First-principles data

LAK on r²SCAN geometries gives a Zn atom (bonded to 4 O; 3.65 Å from the defect) at interstitial H (charge -1; as a hydroxyl; nearest metals Ga at 2.4 Å, Zn at 2.4 Å, Zn at 2.5 Å, Ga at 3.0 Å and Ga at 3.4 Å) in amorphous Ga-Zn oxide (Ga:Zn = 2:1) (remark: such values missed their lab check; a learned potential made the glass; metals trap two of the electrons; includes a lasting rearrangement of the glass; the sign means little, as η is near 1) a C_Q (e²qQ/h) of ⁶⁷Zn of -4.4 MHz.

HSE06 on r²SCAN geometries predicts that a Zn atom (bonded to 4 O; 3.53 Å from the defect) at an O vacancy (charge 0; the missing O was bonded to 1 In and 3 Zn; nearest metals Zn at 1.8 Å, Zn at 1.9 Å, In at 2.2 Å, Zn at 2.8 Å and Zn at 3.4 Å) in amorphous In-Zn oxide (In:Zn = 1:3) (remark: such values missed their lab check; a learned potential made the glass) has a C_Q (e²qQ/h) of ⁶⁷Zn of 16.9 MHz.

r²SCAN ΔSCF on r²SCAN+rVV10 geometries predicts that a surface Al atom (bonded to 4 O; 2.4 Å below the adsorbate-free surface's top heavy atom) beside reacted InMe3 (split into C2H6In (on O) and CH3 (on Al)) on bare a-Al2O3 (0.90 nm⁻² coverage) (remark: its lab check passed, but had no case like this; one small patch, and a learned potential made the glass; other products may be lower) has an Al 2p3/2 chemical shift referenced to the substrate's own Al 2p3/2 line of 0.32 eV, an Al 2p3/2 initial-state shift vs. the substrate line of 0.28 eV and a ΔBE_final(Al 2p3/2) vs. substrate peak of 0.04 eV.

r²SCAN ΔSCF on r²SCAN+rVV10 geometries gives an Al atom (in C3H7AlO; bonded to O, and to 3 O of the surface) of the adsorbed product of the step O-H* + O-AlMe(OiPr)* → (O)2Al(OiPr)* + CH4 (earlier: AlMe2(OiPr) monomer binds at O-H and loses Me as CH4) on Ta2O5 (amorphous, 4.7 surface OH per nm²) (0.79 nm⁻² coverage) (remark: not checked against measurements; one small patch, and a learned potential made the glass; the surface is metastable, as it has a lower form; the product may have lower forms) an Al 2p3/2 core-level binding energy shift ΔEB referenced to Al bonded to O and 2 C in the free Al(CH3)2(OiPr) molecule of -0.05 eV, an initial-state part of the Al 2p3/2 shift (relative to Al bonded to O and 2 C in gaseous AlMe2(OiPr)) of 0.90 eV and a final-state part of the Al 2p3/2 core-level shift relative to Al bonded to O and 2 C in gas-phase AlMe2(OiPr) of -0.95 eV.

r2SCAN gives GaN:Mg,Zr (8.33 and 8.33 cat%, respectively), layered hexagonal structure with the layers fixed flat (Ga40Mg4Zr4N48 SQS supercell, one configuration, coherent with wurtzite (0001) at +2% biaxial strain) (remark: not checked against measurements) an a-axis lattice parameter of 3.304 Å and a c lattice parameter of 4.839 Å.

r²SCAN+rVV10//rev-vdW-DF2 predicts that cod(ads) + O(ads) → cyclo[CH2CH2CHCHCH2CHCHCH](ads) + OH(ads) on Pt(111) (cod: 1,5-cyclooctadiene) (remark: the same calculation in rev-vdW-DF2 missed its lab check) has a transition-state energy relative to the separately adsorbed reactants of 1.02 eV.

PBEsol ΔSCF on r²SCAN+rVV10 geometries gives a C atom (bonded to H and 2 C, and to Zr of the surface) of intact adsorbed MgCp2 on (-111)-oriented monoclinic ZrO2 after surface hydroxylation (4.5 × 10¹⁴ OH/cm² in bridging sites) (0.75 nm⁻² coverage) (remark: not checked against measurements; partly dissociated, with a bond stretched by over 18%; a bond of the surface opens) a ΔEB(C 1s) relative to C bound to H, 2 C and Mg in the free Mg(C5H5)2 molecule of -1.94 eV.

r²SCAN+rVV10 predicts that the reaction Si-O + H2 → Si-H + H-O of one molecule with one Si-O bond in non-crystalline Hf2Si2O5N2 (pre-reactive complex, one typical scissile bond (1.63 Å), attack at Si bearing 1 O and 3 N, leaving-group O attached to 2 Si, angle at O of 132°) (remark: a learned potential made the glass) has a d(Si–O) between the attacked and leaving atoms of 1.63 Å, a Si–H distance (attacked atom to the molecule's attacking atom) of 3.61 Å, a H(attacking)–H(transferred) distance of 0.76 Å and a distance between the leaving O and the transferred H of 2.74 Å.

r²SCAN+rVV10//rev-vdW-DF2 predicts that Al(CH3)2Cl* → Al(CH3)Cl* + CH3* on I-precovered (5.2 nm⁻²) Al/Sc-terminated Al3Sc(111) (cell cross-section 1.16 nm^2) (remark: the same calculation in rev-vdW-DF2 missed its lab check on clean surfaces' barriers; the layer rearranges into a higher form than its reference, and a lower one may exist) has an activation energy (Ea) relative to the adsorbed reactant state of 0.85 eV and a change in transition-state energy from the clean surface, with both energies relative to the gas of 0.99 eV.

HSE06 gives the O–vacancy complex (O_P–V_In) in cubic InP (F-43m) (charge -1, spin 1/2, about Cs symmetry, nucleus: P with 4 In at 2.56 to 2.58 Å, 4.06 Å from the atom with the most spin, mean of 2 alike) an integrated spin magnetization in the atom's Voronoi volume of 0.041 electrons, an atomic s spin population ρs (PAW sphere) of 0.002 electrons and a p-projected spin magnetization within the atom's PAW sphere of 0.023 electrons.

B3LYP-D4/C-PCM gives the second transition state in the aqueous oxidation of the Si-Si bond of Si(SiH3)3-SiH3 (a cluster model of silicon) by H2O2 with HF (3 further explicit waters, etchant at 1 mol/L, its parts already together, multistep oxidation; at this point: Si-Si breaks) a r(Si–Si_leaving) of 4.057 Å and a modulus of the imaginary frequency ωi of 46 1/cm.

r²SCAN+rVV10//rev-vdW-DF2 predicts that surface-bound Ni(CO)3 on aluminum-terminated NiAl(100) (remark: the same calculation in rev-vdW-DF2 missed its lab check; some starts fell apart, so it may be short-lived) has a ΔE_form (ref. Ni(s), CH4(g), H2O(g), H2(g)) of 4.80 eV.

harmonic transition-state theory on RPBE//rev-vdW-DF2 predicts that Si3H8(ads) → SiH3SiH2SiH2(ads) + H(ads) on WSi2(112) (tetragonal, Si termination, O precoverage 12.9 nm⁻²) (cell cross-section 1.24 nm^2) (remark: the surface itself rearranges; may include a further rebuilding of the surface) has a log10(k_rev/s⁻¹) at 300 °C, per site at unit coverages of 1.1 and a log10 γ (reaction probability per gas-phase collision with the surface, no blocking by the layer, 300 °C) of -20.6.

harmonic transition-state theory on optB88-vdW//rev-vdW-DF2 gives decomposition of adsorbed Ru(PF2)(PF3)2 to adsorbed Ru(PF3)2 and adsorbed PF2 on the Ru(0001) surface (remark: the same calculation in rev-vdW-DF2 missed its lab check on barriers; a ligand is bound by another atom than usual) a log10(k_rev/s⁻¹) at 300 °C, per site at unit coverages of 8.7.

rev-vdW-DF2 gives the band of the O-H stretch of hydrogen-bonded OH bonded to Si (the lower in wavenumber of 2 such; one mode per cell) at the reacting site after the step Sn-O-H* + HfCl4 → Sn-O-HfCl3* + HCl (earlier: SnCl4 binds at O-H and loses Cl as HCl, then H2O replaces the grafted group's Cl with OH, releasing HCl (three times)) on α-cristobalite SiO2(101) surface with 4.9 single silanol groups per nm² (supercell cross-section 1.6 nm²) (remark: not checked against measurements; the product may have lower forms) an infrared intensity per cell for polarization perpendicular to the surface of 99 km/mol.

r2SCAN gives an O atom (neighbours Ga at 1.84 Å (which has 4 O), Zn at 2.00 Å (4 O), In at 2.07 Å (6 O)) in amorphous mixed oxide of indium, gallium and zinc in the atomic proportions 1:2:1 (pristine, quenched model 6) (remark: not checked against measurements; a learned potential made the glass) an initial-state contribution to the O 1s binding energy shift from the average over O atoms in the defect-free film of -0.18 eV.

r2SCAN predicts that Be on Ga's site next to a vacancy of N in wurtzite GaN (P63mc) (net spin 1 μB at charge +1 and 0 μB at charge 0) (remark: one charge is never the lowest (negative U); such barriers missed their lab check, and real ones can be far lower) has a classical electron-capture energy barrier from the crossing of the configuration-coordinate curves, initial charge +1 of 0.34 eV and a classical activation energy for hole capture at charge 0, from the CC diagram of 0.06 eV.

binary-encounter-Bethe (BEB) theory on G0W0 levels//ωB97X-D3(BJ) gives gaseous NBr2 (name: nitrogen dibromide) (remark: not checked against measurements) an electron energy E_max at peak ionization cross section of 66 eV.

r2SCAN predicts that a Ge-for-Cd substitution (Ge_Cd) in zinc-blende CdTe (F-43m) (ground-state configuration in each charge state) (remark: not checked against measurements) has a diagonal component of the isotropic elastic dipole tensor, P11 = P22 = P33 (charge state +2, EF at VBM, positive for lattice expansion) of 1.3 eV.

HSE06-D3(BJ)//r²SCAN+rVV10 predicts that the etch step (*Ge)2(*GeH)Ge• + Br2(g) → (*Ge)2(*GeH)GeBr + Br(g) (the dangling bond taking Br from Br2) on dimerized Ge(100)-(2×1) with one terminal Ge-H bond per dimer atom (supercell cross-section 1.28 nm²) (remark: not checked against measurements; other bonds change too) has an E_des of the gaseous product of 1.21 eV.

r²SCAN+rVV10//rev-vdW-DF2 predicts that the reaction Sc(cyclo[CCHCHCHCH])(Me-amd)(Cp)* → Sc(Me-amd)(Cp)* + cyclo[CCHCHCHCH]* on Sc/Si-terminated ScSi(010) (axes c < a < b) (Me-amd: N,N'-dimethylacetamidinate) (remark: the same calculation in rev-vdW-DF2 missed its lab check; an adsorbate's ring lies on the surface, and has nearly left its metal; the saddle is mainly another motion than the bond's breaking) has an activation energy (Ea) relative to the adsorbed reactant state of 0.31 eV.

optB88-vdW on rev-vdW-DF2 geometries gives an ordered monolayer of the thiol C7H8S (R-SH → RS* + H*, R = benzyl, H* on a surface anion) on rutile SnO2, clean (110) surface (remark: not checked against measurements; sensitive to the slab's thickness; a small difference, which magnifies errors) a differential reaction energy per molecule from 2.33 to 3.11 molecules/nm² (negative = favorable) of -2.0 eV and a differential reaction energy per molecule from 3.11 to 4.66 molecules/nm² (negative = favorable) of -0.9 eV.

LAK + defect scattering theory predicts that the rearranged defect that replaces one Si with C in PdSi (Pnma) (remark: not checked against measurements; less reliable, as a host atom has left its site) has a direction-averaged residual resistivity per atomic percent in the dilute limit of 47.0 μΩ cm per at.%.

r2SCAN predicts that interstitial F in NbC (Fm-3m) (most stable site, F takes a site of C and pushes that atom out, F next to 6 Nb and 4 C, host C displaced off the lattice sites, F taken from F2 gas) (remark: not checked against measurements; the defect's cell may have distorted, which slightly raises its energy) has a solution energy E_sol excluding zero-point energy of 1.25 eV and a ZPE-corrected solution energy of 1.27 eV.